First-principles data

| Compound | Symmetry | System | Method | Remark | Result |
|---|---|---|---|---|---|
| S substitution for Ti at the (011) TB of C54 TiSi2 | - | 1 solute atom per 1.13 nm², axes chosen with a < b < c | RPBE | not checked against measurements | solute binding energy at the most stable site relative to a substitutional site in bulk TiSi2, negative if bound -0.65 eV |
| amorphous Si3N4 film surface with NH2 and NH site densities of 4.3 and 4.3 nm⁻², respectively | - | reaction [C4H7O2]* + Ru(EtCp)2 → EtCp* + [C4H7O2]Ru(EtCp) (Ru(EtCp)2 = bis(ethylcyclopentadienyl)ruthenium) at a full inhibitor layer of butanoic acid (bound by nPrCOOH + NH2* → C4H7O2* + NH3; 4.3 per nm²), 1.16 nm² supercell, gas pressure 10 Pa | transition-state theory on r2SCAN+rVV10 | not checked against measurements; from a constrained structure, not a true saddle; its edge-sharing tetrahedra may be unusually reactive; one patch of a glass that a learned potential made; the final products' energy is unknown; the slab has a lower form; with estimated vibrations | lg(r_net / s⁻¹) per site, competing pathways excluded, T = 150 °C -91.1; lg(r_net / s⁻¹) per site, competing pathways excluded, T = 250 °C -74.0; lg(r_net / s⁻¹) per site, competing pathways excluded, T = 350 °C -62.3 |
| InGaZnO4 in the amorphous phase | - | Ga atom (bonded to 5 O; to 6 O without the defect; 2.75 Å from the defect) at interstitial H (charge -1; as a hydroxyl; nearest metals Ga at 2.2 Å, Zn at 2.3 Å, Ga at 2.7 Å, Ga at 2.7 Å and In at 3.0 Å) | HSE06 on r2SCAN geometries | such values missed their lab check; a learned potential made the glass; metals trap two of the electrons, and in HSE06 such forms are almost never as stable as charge +1 | ⁷¹Ga quadrupole coupling C_Q (eQV_zz/h) 15.7 MHz |
| AbA-CaC-AcA configuration of a MoS2-MoS2-WS2 heterostack (bottom → top) | - | stacking listed bottom to top, anions in uppercase, layers strained to a common in-plane lattice constant | rev-vdW-DF2 | not checked against measurements | vacuum-aligned VBM (upper-side vacuum) -5.526 eV; conduction band edge Ec relative to the vacuum level on the upper side -4.432 eV |
| wurtzite AlN co-doped with Zn (8.33% of cation sites) and Hf (8.33% of cation sites) | - | (0001) film, εxx = εyy = 0%, single SQS cell (Al40Zn4Hf4N48) | DFT (PBEsol) | not checked against measurements | unit-cell dimension a 3.169 Å; unit-cell dimension along the c axis 5.011 Å |
| cleavage of hydrogen from surface-bound CH2C(CH)C(CH2)CH2, with CH2C(C)C(CH2)CH2 and H both staying adsorbed, on RuAl(100) terminated by aluminum | - | - | optB88-vdW//rev-vdW-DF2 | not checked against measurements | ΔEr (each adsorbed species calculated separately) 0.72 eV |
| gas-phase reaction WBr5 + NH3 → WBr4(NH2) + HBr | - | - | transition-state theory on ωB97M(2)//PBE0-D3(BJ) | not checked against measurements; spin-orbit coupling is treated only roughly; the barrier from the reactants' complex may be much higher | log10 of the pseudo-first-order rate coefficient (s⁻¹) at 200 °C under 100 Pa of the co-reactant -1.3; log10 of the pseudo-first-order rate coefficient (s⁻¹) at 300 °C under 100 Pa of the co-reactant -0.6; log10 of the pseudo-first-order rate coefficient (s⁻¹) at 400 °C under 100 Pa of the co-reactant -0.2 |
| AlN(0001), with NH2 on three in four of the top Al atoms and NH3 on the rest | - | Cl atom (bonded to Al of the surface; accepting 4 H bonds from N) of reacted Si2Cl6 (split into Cl5H2NSi2 (with NH2 from the slab, with no bond to the surface) and Cl (on Al)), coverage 1.00 per nm² | r2SCAN ΔSCF on r2SCAN+rVV10 geometries | not checked against measurements; the slab has an unscreened polarization field; other products may be lower | ΔEB(Cl 2p3/2) relative to Si-bonded Cl in Si2Cl6 gas -3.50 eV; initial-state term of ΔEB(Cl 2p3/2) relative to Cl attached to Si in Si2Cl6 gas -2.22 eV; Cl 2p3/2 BE shift due to final-state effects, referenced to Cl bound to Si in Si2Cl6 vapor -1.28 eV |
| gas-phase dissociative ionization e⁻ + B(OMe)2 → B(OMe)⁺ + OCH3 + 2 e⁻ | - | - | ωB97M-V//ωB97X-D3(BJ) | not checked against measurements | thermodynamic threshold (T = 0 K) 12.50 eV |
| transition state in the aqueous cleavage of the Si-F bond of Si(SiH3)3-F (a cluster model of silicon after a halogen's etch) by water (helped by H3PO4) | - | 3 further explicit waters, etchant at 1 mol/L, direct path with no adduct; at this point: Si-O forms, Si-F breaks and 4 H transfers | ωB97M-V/SMD//B3LYP-D4 | - | Wiberg bond index of the Si–F bond to the leaving group 0.21; intrinsic atomic orbital (IAO) charge on the Si center 0.47 e; IAO charge q(F) of the leaving atom -0.62 e; Wiberg bond index (WBI) for the incipient Si–O bond 0.49 |
| monoclinic (P21/c) ZrO2 with uncompensated vacancies on 3.12% of the O sites | - | clamped to the polar phase's (001) plane at 0% biaxial strain, in its own lowest orientation, Zr32O62 cell | DFT-LDA | not checked against measurements | shortest edge length of the pseudo-cubic unit cell 5.017 Å; intermediate pseudocubic lattice constant 5.212 Å; max(apc, bpc, cpc) 5.217 Å |
| SiH2 + H⁻ channel of DEA to gaseous SiH3 | - | - | r2SCAN-D4//ωB97X-D3(BJ) | not checked against measurements | thermodynamic threshold (T = 0 K) 2.54 eV |
| gas-phase dissociative ionization e⁻ + Se(vinyl) → Se + C2H3⁺ + 2 e⁻ | - | - | PBE0-D3(BJ)//ωB97X-D3(BJ) | not checked against measurements | thermodynamic threshold (T = 0 K) 11.97 eV |
| H2O + SiH2Cl(SiH3) → HCl + SiH2(OH)(SiH3) (in water) | - | purely implicit solvation in pure water, undissociated molecules at 1 M | LC-ωPBE-D3(BJ)/SMD//B3LYP-D4 | checked against only a few measurements | G(products) − G(reactants) at 25 °C 12.1 kJ mol⁻¹ |
| ZrO2 (Pca2₁) doped with Ge at 6.25% of the cation sublattice | - | (001) film, εxx = εyy = -1%, single SQS cell (Zr30Ge2O64) | r2SCAN+rVV10 | - | volume/cation 33.37 Å³; mean polar displacement of the anions from their fluorite sites 0.247 Å; mean biaxial stress (tension positive) -4.1 GPa |
| gaseous AsHEt⁺ | - | singlet, cation of: ethylhydridoarsenic | ωB97X-D3(BJ) | - | Hirshfeld charge of the arsenic atom 0.54 e; Hirshfeld charge on the terminal H atom bonded to the central As 0.05 e; Hirshfeld (stockholder) charge of the coordinated ethyl group 0.41 e |
| (CH)_Te in free-standing monolayer GaTe | - | - | HSE06 hybrid DFT | such sites, shapes and spins missed their lab check | spin magnetic moment per supercell, charge state 0 1 μB; spin magnetic moment per supercell, charge state -1 0.0 μB |
| gaseous Rh(NH2)(OAc)2 | - | name: bis(acetato)(amido)rhodium | ωB97M-V//ωB97X-D3(BJ) | not checked against measurements | adiabatic IP 7.92 eV; VEA 1.06 eV; EA (adiabatic, to the rearranged anion) 2.26 eV; vertical photodetachment energy of the anion in its rearranged form 3.37 eV |
| half-cell reaction [PtCl3(OH)2(H2O)]⁻ + 2 H⁺ + 2 e⁻ ⇌ [PtCl3(H2O)]⁻ + 2 H2O (aqueous) | - | - | PBE0-D3(BJ)/SMD//B3LYP-D4 with 12 explicit outer waters | the method's mean absolute error on like measurements is 0.19 V; a species may have a lower form | E⁰ vs. standard hydrogen electrode 1.18 V |
| adlayer of 1,5-cyclooctadiene on the Ir(211) surface | - | 1.09 nm² cell, cod: 1,5-cyclooctadiene | optB88-vdW//rev-vdW-DF2 | not checked against measurements | mean adsorption energy (per adsorbate, negative for favorable adsorption) at a surface density of 0.9 nm⁻² -3.17 eV; mean adsorption energy (per adsorbate, negative for favorable adsorption) at a surface density of 1.8 nm⁻² -2.93 eV; mean adsorption energy (per adsorbate, negative for favorable adsorption) at a surface density of 2.7 nm⁻² -2.43 eV |
| isolated neutral Ca–Xe diatomic system | - | lowest-lying state found, measured from the free-atom dissociation limit | scalar-relativistic LDA | not checked against measurements | interatomic potential energy U(r) at r = 0.6 Å 1045.5 eV; interatomic potential energy U(r) at r = 0.7 Å 628.9 eV; interatomic potential energy U(r) at r = 0.8 Å 405.4 eV; interatomic potential energy U(r) at r = 0.9 Å 274.9 eV; interatomic potential energy U(r) at r = 1 Å 191.1 eV; interatomic potential energy U(r) at r = 1.1 Å 133.3 eV |
| La2O3 (0001) facet (hexagonal phase, hydroxylated with OH, rearranged) with F in place of OH at an areal density of 0.8 nm⁻² | - | 1.20 nm² surface cell | r2SCAN+rVV10 | from a provisional projection | bond-averaged F-La ICOHP for added F atoms with La coordination number 3 -2.60 eV; mean F-La bond order (ICOBI) for added F bonded to 3 La 0.29 |
| gaseous SiMeBr | - | name: bromo(methyl)silicon | B2GP-PLYP-D3(BJ)//ωB97X-D3(BJ) | not checked against measurements | IP_vert 8.78 eV; adiabatic IP 8.36 eV; VEA 0.76 eV; EA_adiab 0.96 eV; vertical detachment energy (VDE) of the anion 1.12 eV |
| copper | Fm-3m, no. 225 | pair of substitutional zirconium (replacing copper) and interstitial carbon atoms, separated by 2.42 Å, 3 host atoms adjacent to both, 6 Cu around C, 108-site supercell | RPBE on rescaled r2SCAN geometries | not checked against measurements | binding energy (positive for attraction) 0.407 eV |
| germanium on the indium site with added hydrogen near the interface of a-HfO2 on a-In2O3 | - | depth in a-In2O3 = 3.1 Å, relative to interface 1 | r2SCAN meta-GGA | one site in one model; includes a wider rearrangement of the stack; not checked against measurements | H binding energy relative to interstitial H 4.9 Å into a-In2O3, positive if bound, EF at the VBM of a-In2O3 -0.29 eV; Eb (positive if bound) vs. interstitial H 4.9 Å into amorphous In2O3, EF at mid-gap of amorphous In2O3 -0.29 eV; H binding energy relative to interstitial H 4.9 Å into a-In2O3, positive if bound, EF at the CBM of a-In2O3 -0.18 eV |
| product complex of the gas-phase reaction Hf(CH3O)3Cp + Si(OH)2(OSiH3)2 → Hf(OSi(OH)(OSiH3)2)(CH3O)2Cp + CH3OH | - | singlet; second reactant: a molecular model of a geminal silanol; surface modeled: silica | ωB97X-D3(BJ) | - | separation of the hydrogen and oxygen atoms between which the reaction forms a bond 0.97 Å; MBO(H–O) for the bond formed during the reaction 0.89 |
| excess Zn atom in non-crystalline Ta2O5 | - | net charge +2, mean of the cells | PBEsol on r2SCAN geometries | not checked against measurements; a learned potential made the glass | barrier to diffuse 10 Å from its lowest-energy site 1.28 eV |
| tantalum carbide | Fm-3m, no. 225 | ruthenium diffusing by the vacancy mechanism, replacing carbon, with a carbon-site vacancy as its partner | RPBE on r2SCAN geometries | not checked against measurements | solute–vacancy binding enthalpy at 0 K (positive when the pair is bound) 0.13 eV |
| bare TiN(100) | - | reaction Ru(chd)(CO)3 → C9H7O3Ru* + H* (by C-H scission, on the surface's metal atoms; Ru(chd)(CO)3 = tricarbonyl(1,3-cyclohexadiene)ruthenium) at a full inhibitor layer of acetic acid (bound by AcOH → C2H3O2* + ½ H2; 5.6 per nm²), 1.78 nm² cell, gas at 10 Pa | transition-state theory on r2SCAN+rVV10 | not checked against measurements; from a constrained structure, not a true saddle; its electronic state is in doubt; the final products' energy is unknown; with estimated vibrations | lg(r_net / s⁻¹) per site, competing pathways excluded, T = 150 °C -42.2; lg(r_net / s⁻¹) per site, competing pathways excluded, T = 250 °C -34.5; lg(r_net / s⁻¹) per site, competing pathways excluded, T = 350 °C -29.2 |
| second intermediate in the aqueous cleavage of the Si-N bond of Si(NH2)2F-NHSiH3 (a cluster model of silicon nitride) by F⁻ | - | 2 further explicit waters, etchant at 1 mol/L, associative path; at this point: adduct | ωB97M-V/SMD//B3LYP-D4 | - | Wiberg bond index of the Si–N bond to the leaving group 0.74; intrinsic atomic orbital (IAO) charge on the Si center 1.81 e; IAO charge q(N) of the leaving atom -1.19 e; Wiberg bond index of the newly formed Si–O bond 0.72 |
| oxygen vacancy (V_O) in amorphous indium gallium zinc oxide with In:Ga:Zn = 3:1:2 | - | average over sites | HSE06 hybrid DFT | a learned potential made the glass; not checked against measurements; the RPA puts such levels lower in energy; leaves out sites that trap nothing, so probably too deep for the whole film; some of its traps are shallow in r2SCAN, and may ionise in a larger cell | (2+/0) transition level below the conduction band -0.33 eV; (+2/0) charge transition level below the conduction band minimum, after any downhill hop in each charge state -0.48 eV; +2/0 transition level below the conduction band, with both charges kept at one site -0.17 eV |
| Mo/Mo(110), single adatom at a close-packed step with alternating Mo and Ti edge atoms | - | - | transition-state theory on PBEsol | the same calculation in r2SCAN+rVV10 missed its lab check on barriers; the adatom is metastable, as it's lower once it enters or rearranges the surface; the added element's arrangement is assumed | hopping rate per path along the step edge, at its foot, at 25 °C 0.83 s⁻¹; hopping rate per path along the step edge, at its foot, at 100 °C 270 s⁻¹; hopping rate per path along the step edge, at its foot, at 250 °C 190000 s⁻¹; hopping rate per path along the step edge, at its foot, at 400 °C 7.5e+06 s⁻¹ |